{"formula": "surface reaction NiCl(ads) + H(ads) → Ni(ads) + HCl(ads) on Ni/Si-terminated NiSi(111)", "xc": "rev-vdW-DF2", "remark": "this method missed its lab check", "activation barrier from the separately adsorbed reactants [eV]": 2.16}
{"formula": "amorphous phase of InGaZnO4 (270 K/ps quench)", "case": "11 non-hydroxyl O atoms (those within 4 Å of the defect) at interstitial H (charge +1; as a hydroxyl; nearest metals Zn at 2.5 Å, In at 2.8 Å, In at 2.8 Å, Ga at 3.0 Å and In at 3.1 Å)", "xc": "r2SCAN", "remark": "not checked against measurements; a learned potential made the glass; without the cell's charged background, about 0.2 eV higher per unit of positive charge", "mean initial-state O 1s binding-energy shift (relative to the same atoms without the defect) [eV]": 0.19}
{"formula": "a-SiO2 at a surface coverage of 4.1 OH/nm²", "case": "reaction O-H* + SiMe(OMe)3 → O-SiMe(OMe)2* + MeOH (first ligand exchange), lateral cell size 1.45 nm²", "xc": "HSE06-D3(BJ)//r2SCAN+rVV10 with a CCSD(T) cluster correction", "remark": "r2SCAN+rVV10 missed its lab check on barriers; one patch of a glass that a learned potential made", "activation barrier (from the adsorbed state) [eV]": 1.43, "transition-state energy (relative to the separated reactants) [eV]": 0.10, "reverse barrier (from the adsorbed products) [eV]": 1.37, "overall barrier (largest rise from any state to a later one, desorption included) [eV]": 1.43}
{"formula": "adsorbed CH3NH2 on Al/Sc-terminated Al3Sc(111)", "xc": "r2SCAN+rVV10//rev-vdW-DF2", "remark": "the same calculation in rev-vdW-DF2 missed its lab check on binding energies", "harmonic free energy of adsorption at 10 Pa (200 °C) [eV]": -0.02, "harmonic free energy of adsorption at 10 Pa (300 °C) [eV]": 0.21, "harmonic free energy of adsorption at 10 Pa (400 °C) [eV]": 0.44}
{"formula": "a single Ru adatom at an A step (with a square microfacet), with Ge in every third site of its edge, of Ru(0001)", "xc": "transition-state theory on RPBE with PBEsol's prefactor", "remark": "the same calculation in r2SCAN+rVV10 missed its lab check on barriers; functionals disagree on its spin; the added element's arrangement is assumed", "rate per path of hopping on the terrace (25 °C) [s⁻¹]": 11, "rate per path of hopping on the terrace (100 °C) [s⁻¹]": 2200, "rate per path of hopping on the terrace (250 °C) [s⁻¹]": 950000, "rate per path of hopping on the terrace (400 °C) [s⁻¹]": 2.7e+07}
{"formula": "β-Si3N4(0001) with 6.0 NH2 and 6.0 NH per nm²", "case": "band of the antisymmetric N-H stretch of NH2 bonded to Si (2 modes per cell) at the reacting site after the step N-MoF5* + NH3 → N-MoF4(NH2)* + HF (earlier: MoF6 binds at N-H and loses F as HF; one surface proton had also moved), 1.5 nm² cell", "xc": "PBEsol", "remark": "such values missed their lab check in r2SCAN+rVV10; the product may have lower forms", "harmonic wavenumber (intensity-weighted mean) [cm-1]": 3512}
{"formula": "Rh", "sg": "Fm-3m", "case": "W on Rh's site", "xc": "PBEsol", "remark": "this method missed its lab check", "relaxation volume [Å³]": 1.9, "slope of the formation energy with tensile biaxial strain in the (111) plane [meV/%]": -53, "slope of the formation energy with tensile strain under uniaxial stress along [100] [meV/%]": -14}
{"formula": "Si(100)-(2×1), with one NH2 and one H on each dimer, and every NH2 on the same side of the row", "case": "reaction Si-H* + SiMe3(NMe2) → Si-NMe2* + SiHMe3 (SiMe3(NMe2) = (dimethylamino)trimethylsilane), 1.18 nm² cell, gas at 10 Pa", "xc": "transition-state theory on rev-vdW-DF2//r2SCAN+rVV10", "remark": "this method missed its lab check on sticking probabilities; a higher saddle may lie on the way; an unconfirmed saddle; from a constrained structure, not a true saddle; with estimated vibrations", "log10 of the net rate per site in s⁻¹, ignoring competing reactions (150 °C)": -16.2, "log10 of the net rate per site in s⁻¹, ignoring competing reactions (250 °C)": -13.8, "log10 of the net rate per site in s⁻¹, ignoring competing reactions (350 °C)": -12.2, "log10 of the net rate per site in s⁻¹, ignoring competing reactions (450 °C)": -11.0}
{"formula": "hydroxylated monoclinic HfO2(-111) with 2.3×10¹⁴ cm⁻² terminal and 2.3×10¹⁴ cm⁻² bridging OH groups", "case": "reaction O-H* + TiCl4 → O-TiCl3* + HCl (first ligand exchange), lateral cell area of 1.31 nm²", "xc": "ωB97M-V//r2SCAN+rVV10", "remark": "r2SCAN+rVV10 missed its lab check on barriers; a lower path may exist", "activation barrier (from the adsorbed state) [eV]": 0.55, "transition-state energy (relative to the separated reactants) [eV]": -1.43, "reverse barrier (from the adsorbed products) [eV]": 0.84}
{"formula": "the reaction Mo(CO)2* → Mo(CO)* + CO* on Mo(110)", "xc": "rev-vdW-DF2", "remark": "an earlier saddle may be higher; the saddle is mainly another motion than the bond's breaking", "Mo-C distance in the transition state (breaking bond) [Å]": 3.05, "magnitude of the transition state's imaginary frequency (rigid slab) [cm-1]": 43, "net Bader charge on the adsorbate in the transition state [e]": -1.88, "zero-point correction to the forward barrier [eV]": -0.01}
{"formula": "sapphire (Al2O3)", "case": "C atom occupying an Al lattice site complexed with H in an interstitial position (C(Al)–H(i)), charge 0, atom: O with 1 C at 1.45 Å and 3 Al at 1.92 to 2.23 Å, 1.4 Å from the defect", "xc": "r2SCAN ΔSCF", "remark": "such values missed their lab check", "core-level O 1s binding-energy shift (relative to the perfect crystal) [eV]": 1.33, "initial-state part of the O 1s shift (relative to the perfect crystal) [eV]": 1.53, "final-state (screening) part of the O 1s shift (relative to the perfect crystal) [eV]": -0.20}
{"formula": "amorphous HfSiO4", "case": "reaction Si-O + H2 → Si-H + H-O of one molecule with one Si-O bond, at one 1.62 Å bond picked for a low transition state, with the attacked Si bonded to 4 O, and the leaving O to 1 Si and 2 Hf at angles of 98° and 155° to the bond", "xc": "r2SCAN+rVV10", "remark": "a learned potential made the glass; the attacked bond doesn't fully break", "calculated gap of the cell at Γ (at the transition state) [eV]": 4.43, "calculated gap of the cell at Γ (in the product) [eV]": 4.73}
{"formula": "single In atom on freestanding 1H-phase MoS2 monolayer with both S atoms removed from each of two neighbouring columns", "case": "at its landing site", "xc": "r2SCAN+rVV10", "remark": "this method missed its lab check", "distance from the sheet's mid-plane [Å]": 2.98}
{"formula": "additional potassium atom in the amorphous Ta4N5 matrix", "case": "initial guess: largest voids, structure relaxed, mean across sites", "xc": "r2SCAN", "remark": "a learned potential made the glass", "Bader charge of K (at rest) [e]": 0.72, "Bader volume of K (at rest) [Å³]": 15.2, "magnetic moment of K (at rest) [μB]": 0.0, "distance from K to its nearest atom (at rest) [Å]": 2.50}
{"formula": "H2S on clean GaP(110)", "case": "undissociated, 0.80 molecules/nm²", "xc": "r2SCAN+rVV10", "remark": "this method missed its lab check", "adsorption energy (negative if bound) [eV]": -0.96}
{"formula": "H2O adsorbate on Ni-terminated δ-Ni2Si(100) (lattice axes b < a < c)", "xc": "rev-vdW-DF2", "shortest bond from adsorbate O to surface Ni [Å]": 2.08, "longest O-H bond length within the adsorbate [Å]": 0.98}